First-principles data

ordered Si0.25Ge0.75 in P-4m2, tetragonal (-3% biaxial strain in the (001) plane) was studied in revPBE (remark: doubtful: it includes the strain energy of another functional's geometry), where its E_strained − E_unstrained equals 40.31 meV/atom.
MoSSe in P-6m2, hexagonal (+3% biaxial strain in the (0001) plane, other dimensions held) was studied in PBE+D3(BJ), where its E_strained − E_unstrained equals 24.20 meV/atom and its mean in-plane stress σ∥ (positive = tensile) equals 6.798 GPa.
4H-SiC in P63mc (+2% uniaxial strain along [11-20], other dimensions held) was studied in LAK, where its E_strained − E_unstrained equals 6.545 meV/atom and its stress along the uniaxial loading direction (positive for tension) equals 10.03 GPa.
ordered In0.5Ga0.25Al0.25P in Cm, monoclinic (-3% biaxial strain in the (001) plane, other dimensions held) was studied in GFN1-xTB (tight binding), where its E_strained − E_unstrained equals 23.66 meV/atom and its mean in-plane stress σ∥ (positive = tensile) equals -5.678 GPa.
Within PET-MAD-S 1.6 (machine-learned potential), NbTi3Si2Ge2 in Pmm2 (-0.8% biaxial strain in the (001) plane) is found to have an E_strained − E_unstrained of 1.035 meV/atom and a mean in-plane stress σ∥ (positive = tensile) of -1.282 GPa.
Within GGA-PBEsol, In6Se7 in P21/m, monoclinic (-1.6% uniaxial strain along [010]) is found to have an E_strained − E_unstrained of 1.283 meV/atom and a stress along the uniaxial loading direction (positive for tension) of -1.009 GPa.
η2-AlCu in C2/m (+1.2% uniaxial strain along [001]) was studied in PET-MAD-S 1.6 (machine-learned potential), where its E_strained − E_unstrained equals 0.933 meV/atom and its stress along the uniaxial loading direction (positive for tension) equals 1.805 GPa.
Within r²SCAN, antifluorite lithium sulfide in Fm-3m, cubic (+3.6% biaxial strain in the (110) plane) is found to have an E_strained − E_unstrained of 10.89 meV/atom and a mean in-plane stress σ∥ (positive = tensile) of 3.099 GPa.
A nanosheet of HfSSe (+1% biaxial strain in its plane) was studied in PET-MAD-S 1.6 (machine-learned potential), where its E_strained − E_unstrained equals 2.130 meV/atom and its average in-plane stress (tensile positive) equals 0.837 N/m.
Within PET-OMAD-S (machine-learned potential), ordered Ba0.5Sr0.5HfO3 in P4/mmm, tetragonal (+3% biaxial strain in the (110) plane, other dimensions held) is found to have an E_strained − E_unstrained of 28.56 meV/atom and a mean in-plane stress σ∥ (positive = tensile) of 10.15 GPa.
Within r2SCAN+D3(BJ), tin tetrabromide in P21/c, monoclinic (+0.75% shear strain between [010] and [001]) is found to have an E_strained − E_unstrained of 0.030 meV/atom and a shear stress σs of 0.036 GPa.
cubic BaZrO3 in Pm-3m (+2.4% biaxial strain in the (110) plane, other dimensions held) was studied in GGA-PBE, where its E_strained − E_unstrained equals 17.44 meV/atom and its mean in-plane stress σ∥ (positive = tensile) equals 7.621 GPa.
ordered BaZr0.5Ti0.5O3 in Pmm2, orthorhombic (-0.5% biaxial strain in the (010) plane) was studied in rigid-ion Morse (force field) (remark: doubtful), where its E_strained − E_unstrained equals 0.725 meV/atom and its mean in-plane stress σ∥ (positive = tensile) equals -1.701 GPa.
Within CHGNet 0.3.0 (machine-learned potential), Ba2FeWO6 in Fm-3m (+1% biaxial strain in the (001) plane) is found to have an E_strained − E_unstrained of -0.396 meV/atom and a mean in-plane stress σ∥ (positive = tensile) of -0.015 GPa.
Within SevenNet-0 (machine-learned potential), Hf2TiCN2 in Imm2, orthorhombic (+2.25% biaxial strain in the (001) plane, other dimensions held) is found to have an E_strained − E_unstrained of 20.56 meV/atom and a mean in-plane stress σ∥ (positive = tensile) of 12.31 GPa.
Ti2Ga in P63/mmc (-1% uniaxial strain along [11-20]) was studied in PET-OMat-S (machine-learned potential), where its E_strained − E_unstrained equals 0.797 meV/atom and its stress along the uniaxial loading direction (positive for tension) equals -1.533 GPa.